First-principles data

According to DFT-PBEsol, the band of the bend of OH bonded to Si (mixed with the Si-O stretch of OH bonded to Si; motion of the slab's own bonds; the 3rd highest in wavenumber of 3 such; one mode per cell) at the reacting site before the step (O)2Hf(NEtMe)2* + H2O → (O)2Hf(NEtMe)(OH)* + HNEtMe (earlier: Hf(NEtMe)4 binds at O-H and loses NEtMe as HNEtMe, then the grafted group loses NEtMe as HNEtMe to another O-H) on amorphous SiO2 with 4.1 OH per nm² (1.5 nm² cell) (remark: not checked against measurements; one small patch, and a learned potential made the glass; less sure, as it couples to atoms that were held; rough, from few k-points) has an infrared intensity (per cell, summed over both in-plane directions) of 340 km/mol.
At the ωB97X-D3(BJ) level, the transition state for gas-phase ligand exchange between WO(CH₃)₃F and Al(CH₃)₃ to give WO(CH₃)₄ and Al(CH₃)₂F (singlet path, step 2 of 2) shows a Al-F distance (bond that the reaction forms) of 1.68 Å and a Al-F Mayer bond order (bond that the reaction forms) of 0.99.
At the HSE06 on r²SCAN geometries level, an O atom (of a hydroxyl; neighbours Ga at 1.93 Å (which has 4 O), Zn at 2.18 Å (3 O), Ga at 2.23 Å (5 O); H at 1.008 Å; 1.01 Å from the defect) at interstitial H (charge -1; as a hydroxyl; nearest metals Ga at 2.4 Å, Ga at 2.6 Å, Zn at 2.6 Å, Ga at 2.7 Å and Zn at 2.9 Å) in Ga-Zn-O in the amorphous phase (Ga:Zn at. ratio 5:1) (remark: such values missed their lab check; a learned potential made the glass; metals trap two of the electrons; includes a lasting rearrangement of the glass) shows a quadrupole coupling C_Q of ¹⁷O of -3.86 MHz and a field-gradient asymmetry η of 0.41.
At the rev-vdW-DF2 level, an ordered monolayer of the carboxylic acid C11H5F17O2 (R-COOH → RCOO* + ½ H2, R = 1H,1H,2H,2H-perfluorodecyl) on adsorbate-free NiAl(110) (2.89 molecules per nm², 1 per cell) shows a number of gauche bonds in the tails of 0 per cell, a mean number of bonds to the surface of 2 per molecule and a mean bond length from the molecule's O to the surface's Al of 1.90 Å.
According to PBEsol + non-self-consistent spin-orbit coupling on rescaled r²SCAN geometries, an isolated 1.12 nm thick (101̄0) slab of MoP in P6̄m2, no. 187 (8 atomic layers, unlike faces with the top one P-terminated, with 9.7 O atoms/nm² adsorbed in an ordered layer on the top face, 300 K, current along [1-210]) (remark: not checked against measurements) has a ballistic conductance per width of 7.30 G₀/nm, a ballistic conductance per cross-sectional area of 0.508 ×10¹⁵ S/m², a ratio to the bulk's ballistic conductance per area of 0.809, a ratio to the bulk's conductivity (at the same constant relaxation time) of 0.597 and a ratio to the clean film's ballistic conductance (along the same crystal direction) of 0.909.
According to RPBE//rev-vdW-DF2, the reaction Co(tmeda)Cl2(g) + 3 SiH2I2(g) → CoSi2(s) + tmeda(g) + SiCl2(g) + 3 H2(g) + 3 I2(g) (tmeda: tetramethylethylenediamine) (remark: this method missed its lab check, putting depositions too far uphill) has an electronic reaction energy of 3.05 eV, a reaction free energy with each gas at 1 bar (200 °C) of 0.65 eV, a reaction free energy with each gas at 1 bar (300 °C) of 0.22 eV and a reaction free energy with each gas at 1 bar (400 °C) of -0.23 eV.
According to harmonic transition-state theory on optB88-vdW//rev-vdW-DF2, splitting of Ru(CO)₅* into Ru(CO)₄* and CO* on the (0001) face of ruthenium with preadsorbed oxygen at 5.0 × 10¹⁴ cm⁻² (1.59 nm² cell) (remark: the same calculation in rev-vdW-DF2 missed its lab check on clean surfaces' barriers; may be too fast, as any rise to the separated fragments isn't counted) has a log10 of the reaction probability per collision from the gas (300 °C, if the layer doesn't block it) of 0.0.
According to TASK, a near-interface O vacancy in polar-face SiO₂/4H-SiC interface model 3 (1.1 Å into the amorphous SiO2 from interface 1, the Si face, (0001), of 4H-SiC against SiO2, at a site bonded to 2 Si) (remark: one site in one model; a metastable level in HSE06; the same calculation in HSE06 missed its lab check) has a transition level above valence band of 4H-SiC (+2/+1) of 0.33 eV and a transition level above valence band of 4H-SiC (+1/0) of 0.18 eV.
At the hybrid DFT (HSE06) level, O interstitial near the amorphous SiO₂/amorphous InGaZnO₄ interface (3.7 Å into the amorphous InGaZnO4 from interface 1, bonded to 1 O at charge +2, bonded to 2 Ga + 1 In at charge -2) (remark: one site in one model; a metastable level; includes a wider rearrangement of the stack; the defect moves or rebonds away from this site; its depth differs with its charge; this method missed its lab check; includes rebonding) shows a mass-weighted displacement ΔQ between the charge states (+1/0) of 27.8 amu^½ Å.
According to r²SCAN on HSE06 geometries, C on N's site next to C on N's site in wurtzite AlN in P63mc (charge -1, spin 1/2, about Cs symmetry, nucleus: Al with 1 C at 1.91 Å and 3 N at 1.91 to 1.93 Å, 1.91 Å from the atom with the most spin) has a quadrupole coupling eQVzz/h of ²⁷Al of -7.75 MHz and a net spin on the atom (in its Voronoi cell) of 0.001 electrons.
At the rev-vdW-DF2//r²SCAN+rVV10 level, NH2 adsorbed on 4H-SiC(000-1), with one H on each top C atom (coverage 1.02 per nm², reacted: NH3 (with H from the surface, unbound)) (remark: not checked against measurements; other products may be lower) shows a reactive adsorption energy from the gas (negative if exothermic) of -0.75 eV.
According to HISS, Ga on As's site next to a vacancy of As in zinc-blende GaAs in F-43m (net spin 1 μB at charge 0 and 0 μB at charge -1, in a metastable form at charge -1) (remark: from an extrapolated curve; such barriers missed their lab check, and real ones can be far lower) has a classical capture barrier from the configuration-coordinate curves (hole capture at charge -1) of 0.22 eV.
According to ωB97X-D3(BJ), the gas-phase ligand exchange ReF6 + Al(CH3)2Cl → ReClF5 + Al(CH3)2F has a transition-state entropy at 298 K and 1 bar (relative to the separated reactants, doublet path, step 2 of 2) of -184.9 J/(mol K) and a zero-point contribution to the transition-state enthalpy (relative to the separated reactants, doublet path, step 2 of 2) of 7.6 kJ/mol.
According to HSE06 on r²SCAN geometries, a Ga atom (bonded to 4 O at 1.81 to 1.88 Å) (the lower in coupling of 2 such) in Ga-Zn-O in the amorphous phase (Ga:Zn at. ratio 1:2) (defect-free, quenched sample 6) (remark: such values missed their lab check; a learned potential made the glass; the sign means little, as η is near 1) has a quadrupole coupling C_Q of ⁷¹Ga of 13.2 MHz.
At the CCSD(T)//ωB97X-D3(BJ) level, the gas-phase dissociative electron attachment e⁻ + Zr(NMe2)(OH)3 → Zr(OH)3 + NMe2⁻ (remark: not checked against measurements) shows a thermochemical threshold energy at 0 K of 3.24 eV.
According to DFT (r2SCAN), Si₂N₂O in Cmc2₁, no. 36 (sinoite structure, axes c < b < a, in tension along [001], other stresses relaxed) has a lowest phonon frequency (over a small supercell's wavevectors without the translations, negative if imaginary, at 17.5% tensile strain) of 3.44 THz.